Computed values

## Li+Si co-substituted rocksalt AlN (cation-site fractions: 8.33% Li, 16.7% Si), zero stress, one Al36Si8Li4N48 special quasirandom structure (SQS)
HSE06 on r²SCAN+rVV10 geometries results
remark: this method missed its lab check
theoretical E_gap (counting any defect levels): 4.6 eV

## zinc blende AlN co-doped with 12.5% Mg and 12.5% Ge on the cation sites, zero stress, one Al36Mg6Ge6N48 special quasirandom structure (SQS)
HSE06 on r²SCAN+rVV10 geometries results
remark: this method missed its lab check
theoretical E_gap (counting any defect levels): 3.7 eV

## polar orthorhombic (Pca21) Hf0.5Zr0.5O2, clamped to the polar phase's (011) plane at -3% biaxial strain, in its own lowest orientation, one quasi-random Hf16Zr16O64 cell
LDA results
remark: not checked against measurements
theoretical E_gap: 4.0 eV

## antipolar orthorhombic (Pbca) Hf0.5Zr0.5O2 with Al on 3.12% of the cation sites and H on 1.56% of the anion sites, stress-free, one quasi-random Zr16Hf15AlO63H cell
HSE06 on r²SCAN+rVV10 geometries results
remark: not checked against measurements
theoretical E_gap (counting any defect levels): 5.5 eV

## Zn-doped wurtzite BeO with Zn on 16.7% of cation sites, zero stress, one Be40Zn8O48 special quasirandom structure (SQS)
HSE06 on r²SCAN+rVV10 geometries results
remark: this method missed its lab check
theoretical E_gap (counting any defect levels): 6.7 eV

## rs-GaN doped with 18.8 cat.% Ca and compensated by V_N on 6.25% of the N sites, zero stress, one Ga39Ca9N45 special quasirandom structure (SQS)
HSE06 on r²SCAN+rVV10 geometries results
remark: this method missed its lab check
theoretical E_gap (counting any defect levels): 1.9 eV

## Hf0.5Zr0.5O2 (polar orthorhombic Pca2₁) doped with Na on 6.25% of the cation sublattice and charge-balanced by vacancies on 4.69% of O sites, zero stress, one Hf15Zr15Na2O61 special quasirandom structure (SQS)
r²SCAN+rVV10 results
remark: not checked against measurements
theoretical E_gap (counting any defect levels): 4.2 eV

## AbC AcB-stacked SnSSe on ZrSe2, with SnSSe ordered Se-Sn-S from the bottom, stacking notation starts at the bottom, capitals mark anions, common in-plane lattice imposed on the layers
LDA results
remark: not checked against measurements
theoretical E_gap: 0.2 eV

## Y-doped antipolar orthorhombic Pbca HfO2 with 6.25% Y on the cation sites and 1.56% charge-compensating O vacancies on the O sites, εxx = εyy = -3% referred to the polar phase's (001) plane, this phase's own lowest-energy orientation, one SQS realization, Hf30Y2O63
HSE06 on r²SCAN+rVV10 geometries results
remark: not checked against measurements
theoretical E_gap (counting any defect levels): 5.4 eV

## a bilayer of PtSSe (S-Pt-Se from the bottom) on PtSSe (Se-Pt-S from the bottom) in AcB AcB stacking, sites lettered from the bottom, anions in capitals
r²SCAN+rVV10 results
remark: not checked against measurements
theoretical E_gap: 0.7 eV

## perovskite BaZrO3 with 1 Al substituting for Zr and 1 H interstitial per 8 formula units, most stable configuration found, stress-free, Pm symmetry
DD-PBE0 on r²SCAN+rVV10 geometries results
remark: not checked against measurements; its symmetry isn't settled
theoretical E_gap: 5.0 eV

## anatase TiO2 co-doped with 1 Bi on Ti and 1 F on O sites per 16 formula units, stress-free P1 structure, lowest-energy arrangement identified
HSE06 on r²SCAN+rVV10 geometries results
remark: not checked against measurements; functionals give different space groups
theoretical E_gap: 2.6 eV

## layered hexagonal AlN co-doped with 16.7 cat% Zn and 16.7 cat% Zr, held flat, in-plane lattice fixed to that of wurtzite (0001) at +2% biaxial strain, one Al32Zn8Zr8N48 special quasirandom structure
PBEsol results
remark: the same calculation in HSE06 missed its lab check
theoretical E_gap (counting any defect levels): 0.6 eV

## Al2Se3 monolayer in the α-In2Se3 structural family, polar start, lower cation fourfold and upper cation sixfold coordinated, relaxed
r²SCAN+rVV10 results
remark: not checked against measurements
theoretical E_gap: 2.0 eV

## antipolar orthorhombic (Pbca) ZrO2 with Gd on 12.5% of the cation sites and compensating vacancies on 3.12% of the O sites, clamped to the polar phase's (111) plane at +2% biaxial strain, in its own lowest orientation, one quasi-random Zr28Gd4O62 cell
HSE06 on r²SCAN+rVV10 geometries results
remark: not checked against measurements; 4f levels left out
theoretical E_gap (counting any defect levels): 5.2 eV

## tetragonal (P42/nmc) ZrO2 with Y on 3.12% of the cation sites, Gd on 3.12% of the cation sites and compensating vacancies on 1.56% of the O sites, stress-free, one quasi-random Zr30YGdO63 cell
r²SCAN results
remark: not checked against measurements; 4f levels left out
theoretical E_gap (counting any defect levels): 4.5 eV

## layered hexagonal GaN co-doped with 16.7 cat% Ca and 16.7 cat% Si, held flat, in-plane lattice fixed to that of wurtzite (0001) at +2% biaxial strain, one Ga32Ca8Si8N48 special quasirandom structure
PBEsol results
remark: the same calculation in HSE06 missed its lab check
theoretical E_gap (counting any defect levels): 1.1 eV

## rutile TiO2 supercell (16 formula units) with 1 Y substituting for Ti and 1 Cl for O, lowest-energy config. found, stress = 0, SG Cm
PBEsol results
remark: not checked against measurements; the rutile cell can't hold a distortion that may lower it
theoretical E_gap: 2.0 eV

## S-doped rutile TiO2 (1 S replacing O in 16 formula units), stress-free, space group Fmm2
HSE06 on r²SCAN+rVV10 geometries results
remark: not checked against measurements; the rutile cell can't hold a distortion that may lower it
theoretical E_gap: 2.5 eV

## Y-doped antipolar orthorhombic Pbca Hf0.25Zr0.75O2 with 6.25% Y on the cation sites and 1.56% charge-compensating O vacancies on the O sites, zero stress, one Zr23Hf7Y2O63 special quasirandom structure (SQS)
HSE06 on r²SCAN+rVV10 geometries results
remark: not checked against measurements
theoretical E_gap (counting any defect levels): 5.0 eV

## P21/c HfO2 with 6.25% of the cations replaced by La and 6.25% by Nb, εxx = εyy = -2% referred to the polar phase's (001) plane, this phase's own lowest-energy orientation, one SQS realization, Hf28La2Nb2O64
r²SCAN results
remark: not checked against measurements
theoretical E_gap (counting any defect levels): 3.5 eV

## Ca/Hf co-doped BaTiO3 perovskite (6 Ca replacing Ba and 6 Hf replacing Ti per 8 f.u.), one quasi-random supercell, relaxed to zero stress, SG Cc
HSE06 on r²SCAN+rVV10 geometries results
remark: not checked against measurements
theoretical E_gap: 4.9 eV